DFT results

Within HSE06 hybrid DFT, interstitial O near the SiO$_{2}$/Si(110) interface (1.2 Å into Si from interface 2, q=0 bonding 2 Si, q=-2 bonding 2 Si, E$_{F}$ at VBM(Si), O$_{2}$ molecule reservoir) (remark: one site in one model; its rebonding leaves an atom further out short of a bond; not checked against measurements) is found to have a formation energy of the defect with charge q = -2 of 1.27 eV. COOH adsorbed on (211)-oriented iridium after prior adsorption of 1.6 C₅H₅ groups per nm² (periodic surface cell of 1.82 square nanometres) was studied in RPBE//rev-vdW-DF2 (remark: the same calculation in rev-vdW-DF2 missed its lab check on clean surfaces), where its ΔE$_{f}$ (vs. H$_{2}$O(g), CH$_{4}$(g), H$_{2}$(g)) equals 1.30 eV. the CH$_{3}$C(CH$_{3}$)NC(CH$_{2}$)NCH(CH$_{2}$)CH$_{2}$–NiSi(010) adsorption system (nickel/silicon surface termination, Miller indices in the b < a < c setting) was studied in rev-vdW-DF2 (remark: this method missed its lab check), where its ΔE$_{f}$ (vs. CH$_{4}$(g), NH$_{3}$(g), H$_{2}$(g)) equals 6.18 eV. Ti(CH2)(CH3)Cp2 adsorbed on Si/Ti-terminated Ti5Si3(0001) was studied in r2SCAN+rVV10//rev-vdW-DF2 (remark: the same calculation in rev-vdW-DF2 missed its lab check; a bond is so stretched that an adsorbate may be little more than its pieces; run without spin, with rev-vdW-DF2's change with spin added; the program warned about an electronic state; an adsorbate's ring lies on the surface, and has nearly left its metal), where its formation energy w.r.t. Ti(s) + CH$_{4}$(g) + H$_{2}$(g) equals 10.39 eV. atomic Rh adsorbed on Rh(100) was studied in optB88-vdW//rev-vdW-DF2 (remark: the same calculation in rev-vdW-DF2 missed its lab check), where its formation energy relative to Rh(s) equals 0.76 eV. Within RPBE//rev-vdW-DF2, Zr(cyclo[C(CH3)CHCCHCH]) adsorbed on Al-terminated D023-ZrAl3(110) (remark: the same calculation in rev-vdW-DF2 missed its lab check) is found to have a formation energy w.r.t. Zr(s) + CH$_{4}$(g) + H$_{2}$(g) of 6.04 eV. Within PBEsol on r2SCAN geometries, a neutral Al vacancy in NbAl3 [I4/mmm] (rich limits set by the pure elements or spontaneous vacancies, ignoring other compounds) (remark: not checked against measurements) is found to have an E$_{f}$ (Nb-rich) of 1.73 eV and an E$_{f}$ (Al-rich) of 2.29 eV. CH$_{3}$CH(CH$_{3}$)NH on Al/Cu-terminated η2-CuAl(001) (axis setting b < c < a) was studied in RPBE//rev-vdW-DF2 (remark: the same calculation in rev-vdW-DF2 missed its lab check), where its ΔE$_{f}$ (vs. CH$_{4}$(g), NH$_{3}$(g), H$_{2}$(g)) equals 1.85 eV. CH$_{3}$C(C)NH$_{2}$ adsorbed on the Co/Si-terminated CoSi$_{2}$(110) surface was studied in optB88-vdW//rev-vdW-DF2 (remark: the same calculation in rev-vdW-DF2 missed its lab check), where its ΔE$_{f}$ (vs. CH$_{4}$(g), NH$_{3}$(g), H$_{2}$(g)) equals 2.73 eV. Ti(CH3NCH2)(N(CH3)2)3 adsorbed on Si/Ti-terminated C54-TiSi2(131) (axes a < b < c) was studied in RPBE//rev-vdW-DF2 (remark: the same calculation in rev-vdW-DF2 missed its lab check), where its formation energy relative to Ti(s), CH$_{4}$(g), NH$_{3}$(g) and H$_{2}$(g) equals 7.75 eV. Within r2SCAN+rVV10//rev-vdW-DF2, N(CH$_{3}$)$_{2}$ adsorbed on Si-terminated NbSi$_{2}$(10$\bar{1}$2) precovered with 5.9 C per nm² (periodic surface cell of 1.53 square nanometres) (remark: the same calculation in rev-vdW-DF2 missed its lab check on clean surfaces; the surface itself rearranges; the layer rearranges into a lower form than its reference; the search may have missed a lower arrangement of the layer; the layer is metastable) is found to have a ΔE$_{f}$ (vs. CH$_{4}$(g), NH$_{3}$(g), H$_{2}$(g)) of 1.44 eV and a ΔE$_{ads}$ relative to the clean surface (positive = weaker adsorption) of 0.75 eV. Within rev-vdW-DF2, COOH(ads) on Ru(0001) at a preadsorbed DMBD coverage of 1.3 nm⁻² (1.59 nm² cell, dmbd: 2,3-dimethylbutadiene) (remark: this method missed its lab check on clean surfaces) is found to have a ΔE$_{f}$ (vs. H$_{2}$O(g), CH$_{4}$(g), H$_{2}$(g)) of 0.79 eV. COOH on Mo(321) precovered with 1.2 ethylbenzene molecules per nm² (1.67 nm² cell, PhEt: ethylbenzene) was studied in RPBE//rev-vdW-DF2 (remark: the same calculation in rev-vdW-DF2 missed its lab check on clean surfaces), where its ΔE$_{f}$ (vs. H$_{2}$O(g), CH$_{4}$(g), H$_{2}$(g)) equals 1.19 eV. SiH$_{3}$ on Si-terminated tetragonal WSi$_{2}$(112) with 14.5 preadsorbed O atoms per nm² (periodic surface cell of 1.24 square nanometres) was studied in RPBE//rev-vdW-DF2 (remark: the same calculation in rev-vdW-DF2 missed its lab check on clean surfaces; the surface itself rearranges; the layer has a lower arrangement that the search missed; may include a further rebuilding of the surface), where its energy of formation from SiH$_{4}$(g) and H$_{2}$(g) equals 0.65 eV. Within optB88-vdW//rev-vdW-DF2, Al(CH3) adsorbed on Al/Rh-terminated RhAl(110) precovered with 6.9 Al(CH3) per nm² (1.01 nm² cell) (remark: the same calculation in rev-vdW-DF2 missed its lab check on clean surfaces) is found to have a formation energy w.r.t. Al(s) + CH$_{4}$(g) + H$_{2}$(g) of -0.04 eV and a ΔE$_{ads}$ relative to the clean surface (positive = weaker adsorption) of 1.00 eV. Ni(CH2CHCH2)Cp adsorbed on Si-terminated NiSi2(111) precovered with 7.8 Cl per nm² (periodic surface cell of 1.15 square nanometres) was studied in r2SCAN+rVV10//rev-vdW-DF2 (remark: the same calculation in rev-vdW-DF2 missed its lab check on clean surfaces), where its formation energy with respect to gas-phase allyl(cyclopentadienyl)nickel equals -0.73 eV. A neutral Al-site vacancy (V$_\text{Al}$) in OsAl [No. 221] was studied in r2SCAN meta-GGA (remark: not checked against measurements; the vacancy reconstructs), where its formation energy referenced to bulk Al equals 3.09 eV. Within r2SCAN meta-GGA, interstitial O near the interface of HfO2 on Si(001) (0.9 Å into the amorphous HfO2 from interface 2, the lower (001) face of Si against HfO2, bonded to 1 Hf + 1 Si at charge 0, bonded to 1 Hf + 1 Si at charge -2, Fermi level at the VBM of Si, against O2 molecules) (remark: one site in one model; the defect moves or rebonds away from this site; not checked against measurements) is found to have a formation energy of the defect with charge q = 0 of -3.88 eV. Al(C2H5)(hfac) adsorbed on Al/Cu-terminated θ-CuAl2(101) (hfac: hexafluoroacetylacetonate) was studied in rev-vdW-DF2 (remark: this method missed its lab check), where its formation energy referenced to solid Al and gas-phase CH$_{4}$, H$_{2}$O, HF and H$_{2}$ equals 7.51 eV. Within r2SCAN+rVV10//rev-vdW-DF2, adsorbed Al(CH$_{2}$CHCH$_{2}$)Cl on Al-terminated Ni$_{2}$Al$_{3}$(10$\bar{1}$1) (remark: the same calculation in rev-vdW-DF2 missed its lab check) is found to have a formation energy relative to Al(s), CH$_{4}$(g), HCl(g) and H$_{2}$(g) of 0.34 eV. V_In near the interface of coherently strained In$_{0.5}$Ga$_{0.5}$As on InP(001) (2.2 Å into the In0.5Ga0.5As from interface 1, at a site bonded to 4 As, Fermi level at the VBM of In0.5Ga0.5As, against tetragonal In) was studied in HSE06 hybrid DFT (remark: one site in one model; the defect moves or rebonds away from this site; a hybrid's energy for a metal is a doubtful reference; not checked against measurements), where its formation energy of the defect with charge q = +3 equals 2.87 eV, its formation energy of the defect with charge q = +2 equals 3.01 eV and its formation energy of the defect with charge q = +1 equals 2.61 eV.